Simulation summary

| Compound | Symmetry | Theory | Result |
|---|---|---|---|
| cesium bismuth manganese bromide CsBiMn$_{2}$Br$_{8}$ | R32, #155 | r2SCAN+U+rVV10 | formation energy -1.16 eV per atom |
| Cs$_{6}$AuH$_{3}$Br$_{2}$ | C2/m, #12 | r2SCAN+rVV10 | distance to the next valence band 0.04 eV |